First-principles data

Be2LaH7 in Pc, No. 7 by DFT-HSE06 => calculated direct band gap 4.06 eV
GaTeI in R3m, No. 160 by DFT-r2SCAN => exfoliation energy 4.8 meV/Å²
SrLaVO4 in I4mm by r2SCAN+U => calculated density 5.98 g cm⁻³, E_hull (compound itself excluded from the hull) -16 meV/atom
Mg2KSi2 in I4/mmm, No. 139 by DFT-PBE => calculated density 2.02 g cm⁻³, E_hull (compound itself excluded from the hull) 61 meV/atom, cohesive energy of the solid 2.66 eV atom⁻¹, density of states at the Fermi level 0.31 per eV per atom
lithium manganese dioxide (LiMnO2) in P21/c, No. 14 by r2SCAN+U => calculated density 4.36 g cm⁻³ [experimental value: LiMnO2 (orthorhombic, Pmmn): density = 4.2 g/cm³]
Cu2CsBr3 in Cmcm, No. 63 by HSEsol => E_form -1.0 eV atom⁻¹
AuNiNa2O4 in P2/m, No. 10 by the learned potential PET-OMATPES, at its own relaxed structure and not DFT's => MLIP-relaxed volume 11.64 Å³ per atom, MLFF-predicted E_form after MLFF relaxation -1.059 eV atom⁻¹, machine-learned force field energy above the hull of competing phases at MLFF-optimised geometries 93 meV/atom
TlBiO2 in P4mm by DFT-HSE06 => calculated direct band gap 2.58 eV
Tl4SI2 in C2/m, No. 12 by rev-vdW-DF2 => E_form -0.5 eV atom⁻¹
LiNiO2 in I41/amd by DFT-r2SCAN => maximum local magnetic moment 0.99 Bohr magnetons, saturation magnetisation μ_0M_s 0.36 T, Fermi-level spin polarization magnitude 100 %, E(lowest non-FM order) − E(FM) 10 meV per magnetic atom
In3Pd4Tb in P4/mmm, No. 123 by DFT-PBE => E_form -0.6 eV atom⁻¹
CaCoO2 in P21/m by DFT-r2SCAN => maximum local magnetic moment 2.44 Bohr magnetons, saturation magnetisation μ_0M_s 0.00 T, E(lowest non-FM order) − E(FM) -36.8 meV per magnetic atom